Relaxed structures from a DFT study of the aqueous cleavage of the Si-N bond of Si(NH2)F2-N(SiH3)2 (a cluster model of silicon nitride) by HO2⁻ (keeping its O-O bond); 3 further explicit waters

They can include metastable forms and fragments. Learned potentials proposed many of the starting structures.

The reactants' complex (2 F, 15 H, 2 N, 5 O and 3 Si atoms, charge -1, singlet), relaxed in B3LYP-D4 in a continuum of water:
27
pbc="F F F"
N 0.5 -1.399 1.032
Si -0.783 -0.538 1.648
F -2.241 -0.908 1.025
F -0.98 -0.972 3.188
N -0.651 1.148 1.458
Si 0.832 1.966 1.929
Si -1.943 2.11 0.754
O 1.394 -0.785 -1.586
O 0.471 0.315 -1.89
O 0.151 -2.958 -2.275
O 3.6 0.473 -0.945
O -1.933 -1.199 -1.938
H 0.707 -2.345 1.345
H 0.879 -1.194 0.083
H 1.597 1.071 2.827
H 1.661 2.303 0.746
H 0.494 3.221 2.642
H -3.146 2.106 1.621
H -2.314 1.61 -0.588
H -1.423 3.493 0.637
H -0.41 -0.124 -1.876
H 0.333 -3.16 -3.204
H 0.702 -2.129 -2.061
H 3.336 1.141 -0.295
H 2.742 -0.003 -1.187
H -2.251 -1.276 -1.025
H -1.325 -1.967 -2.066

The products' complex (2 F, 15 H, 2 N, 5 O and 3 Si atoms, charge -1, singlet), relaxed in B3LYP-D4 in a continuum of water:
27
pbc="F F F"
N -0.531 0.931 -0.664
Si 0.649 -0.167 -1.801
F -0.293 -1.476 -1.311
F 1.679 -1.214 -2.663
N -0.192 -1.388 1.702
Si 0.968 -0.606 2.714
Si -1.77 -1.991 2.058
O 0.947 1.218 -2.813
O -0.235 0.332 -3.233
O 2.458 2.45 0.382
O -2.495 1.786 -3.087
O 1.766 -0.039 -0.508
H -0.116 1.846 -0.47
H -1.439 1.108 -1.104
H 0.566 -0.839 4.124
H 2.328 -1.158 2.494
H 1.036 0.865 2.506
H -2.061 -1.699 3.483
H -2.81 -1.343 1.213
H -1.873 -3.457 1.831
H 2.565 -0.565 -0.648
H 0.116 -1.547 0.739
H 2.115 2.489 1.287
H 2.222 1.54 0.074
H -3.218 1.195 -3.342
H -1.672 1.243 -3.202
H -0.71 0.486 0.24

An intermediate (2 F, 15 H, 2 N, 5 O and 3 Si atoms, charge -1, singlet), relaxed in B3LYP-D4 in a continuum of water:
27
pbc="F F F"
N -1.52 -0.598 0.474
Si -0.034 0.322 0.357
F 0.863 -1.073 0.764
F -0.936 1.69 -0.185
N 0.656 1.235 1.693
Si 0.315 2.936 1.815
Si 1.657 0.408 2.849
O 0.741 0.483 -1.188
O 1.882 -0.339 -1.51
O -1.909 -1.81 -1.98
O -0.928 0.424 -3.421
O 0.671 -2.619 -2.305
H -2.374 -0.063 0.622
H -1.506 -1.402 1.098
H -1.113 3.239 2.092
H 0.737 3.706 0.619
H 1.094 3.476 2.962
H 0.972 -0.746 3.484
H 1.984 1.363 3.941
H 2.951 -0.063 2.293
H 1.462 -1.2 -1.789
H -1.833 -1.385 -1.07
H -2.659 -2.421 -1.935
H -0.298 0.561 -2.68
H -1.429 -0.36 -3.117
H 0.849 -3.34 -1.683
H -0.295 -2.424 -2.201

An intermediate (2 F, 15 H, 2 N, 5 O and 3 Si atoms, charge -1, singlet), relaxed in B3LYP-D4 in a continuum of water:
27
pbc="F F F"
N 2.429 -0.939 0.231
Si 0.451 -0.926 0.241
F 0.543 -0.343 -1.407
F 0.56 -1.558 1.825
N 0.43 0.793 0.85
Si 0.225 1.055 2.543
Si 0.646 2.098 -0.255
O -1.354 -0.883 0.283
O -2.03 -2.15 0.005
O -3.061 0.754 -0.953
O -1.577 -0.175 -3.181
O 0.459 -2.572 -0.376
H 2.798 -1.89 0.317
H 2.82 -0.545 -0.629
H -0.977 0.393 3.114
H 1.396 0.632 3.362
H 0.057 2.514 2.79
H 1.918 2.013 -1.023
H 0.714 3.371 0.515
H -0.457 2.268 -1.238
H 0.615 -2.608 -1.33
H -2.222 0.188 -2.537
H -2.78 1.673 -0.834
H -2.394 0.215 -0.445
H -0.776 -0.283 -2.633
H 2.813 -0.394 1.008
H -1.245 -2.704 -0.243

An intermediate (2 F, 15 H, 2 N, 5 O and 3 Si atoms, charge -1, singlet), relaxed in B3LYP-D4 in a continuum of water:
27
pbc="F F F"
N 0.318 -1.654 -0.539
Si -0.118 0.049 -0.465
F 1.571 0.456 -0.629
F -1.784 -0.378 -0.269
N -0.507 1.022 -1.882
Si -2.141 1.022 -2.477
Si 0.757 1.939 -2.645
O 0.124 -2.802 2.626
O 1.262 -2.257 1.926
O 2.064 0.307 2.693
O -1.369 -0.606 3.024
O -0.165 0.777 1.056
H -0.434 -2.301 -0.768
H 0.895 -2.07 0.988
H -2.172 1.839 -3.72
H -2.631 -0.328 -2.853
H -3.121 1.64 -1.547
H 1.816 1.104 -3.268
H 1.4 2.927 -1.743
H 0.142 2.724 -3.75
H 1.137 -1.877 -1.104
H 2.978 0.403 2.387
H 1.832 -0.633 2.506
H -0.992 -0.042 2.295
H -1.145 -0.14 3.844
H -0.426 -1.992 2.835
H 0.713 0.874 1.48

An intermediate (2 F, 15 H, 2 N, 5 O and 3 Si atoms, charge -1, singlet), relaxed in B3LYP-D4 in a continuum of water:
27
pbc="F F F"
N 2.17 -0.928 -0.419
Si 0.409 -0.579 0.103
F 0.065 -2.235 -0.151
F 0.922 1.023 0.326
N -0.069 -0.701 1.776
Si -0.77 -2.194 2.359
Si 0.163 0.673 2.831
O -0.542 1.049 -1.852
O -0.586 -0.263 -1.212
O -2.227 0.762 -3.842
O -1.959 2.541 -0.216
O 1.931 0.835 -2.674
H 2.864 -0.595 0.26
H 2.366 -1.915 -0.608
H -1.985 -2.592 1.608
H -1.185 -1.973 3.768
H 0.19 -3.325 2.362
H 1.586 1.068 2.961
H -0.629 1.862 2.425
H -0.308 0.285 4.184
H 2.331 -0.387 -1.299
H -3.109 0.851 -3.453
H -1.591 0.863 -3.065
H -1.524 2.478 0.647
H -1.39 1.978 -0.83
H 0.957 0.983 -2.433
H 1.919 0.436 -3.556

An intermediate (2 F, 15 H, 2 N, 5 O and 3 Si atoms, charge -1, singlet), relaxed in B3LYP-D4 in a continuum of water:
27
pbc="F F F"
N 1.37 -0.345 1.123
Si -0.466 0.175 0.904
F -2.151 0.325 0.881
F -0.421 0.804 2.483
N -0.082 1.757 0.129
Si 0.036 3.175 1.1
Si 0.079 1.768 -1.59
O -0.564 -0.706 -0.609
O 0.472 -1.688 -0.93
O -0.644 -3.606 0.259
O 0.36 -1.812 -3.538
O -0.793 -1.571 1.889
H 2.004 0.452 1.033
H 1.576 -0.816 2.006
H 0.289 4.353 0.226
H -1.203 3.475 1.868
H 1.158 3.125 2.079
H 1.167 0.897 -2.103
H -1.167 1.451 -2.339
H 0.447 3.154 -2.002
H -0.852 -2.4 1.312
H -1.61 -1.534 2.41
H -1.466 -3.829 -0.202
H -0.162 -2.899 -0.336
H 0.672 -0.954 -3.86
H 0.412 -1.741 -2.53
H 1.539 -1.008 0.338

An intermediate (2 F, 15 H, 2 N, 5 O and 3 Si atoms, charge -1, singlet), relaxed in B3LYP-D4 in a continuum of water:
27
pbc="F F F"
N -0.808 2.366 1.073
Si 0.014 0.899 0.1
F 1.451 1.163 0.997
F 0.584 2.017 -1.059
N 1.044 -0.538 -0.928
Si 1.236 -0.18 -2.675
Si 2.56 -1.047 -0.114
O -0.385 -0.26 1.36
O -1.672 -0.954 1.196
O -0.779 -2.768 -0.415
O -3.124 0.883 2.319
O -1.399 0.624 -0.812
H -0.176 2.79 1.758
H -1.119 3.114 0.447
H 1.558 -1.467 -3.343
H 0 0.362 -3.261
H 2.382 0.736 -2.844
H 3.576 0.014 -0.246
H 2.306 -1.435 1.283
H 3.048 -2.243 -0.852
H -3.062 0.773 3.279
H 0.406 -1.361 -0.853
H -0.308 -3.437 0.103
H -2.607 0.101 1.925
H -1.638 2.029 1.587
H -1.188 -2.132 0.269
H -1.9 -0.049 -0.294
